An In atom (neighbours O at 2.00, 2.12, 2.16 and 2.19 Å; nearest metal Ga at 2.83 Å; 1.94 Å from the defect) at an O vacancy (charge +1; the missing O was bonded to 3 In and 1 Ga; nearest metals Ga at 1.5 Å, In at 1.9 Å, In at 2.3 Å, In at 2.9 Å and Ga at 3.7 Å) in amorphous In-Ga-Zn-O (In:Ga:Zn = 3:2:1) was studied in LAK on r2SCAN geometries (remark: not checked against measurements; a learned potential made the glass; the isotropic part lacks core polarization; this form is never the stable one in HSE06), where its ¹¹⁵In hyperfine tensor average (A_xx + A_yy + A_zz)/3 equals 753 MHz, its smallest-magnitude eigenvalue of the In-115 hyperfine matrix equals 689 MHz, its intermediate-magnitude principal value of the ¹¹⁵In hyperfine tensor equals 694 MHz and its principal hyperfine parameter A_ii of ¹¹⁵In (largest in magnitude) equals 876 MHz.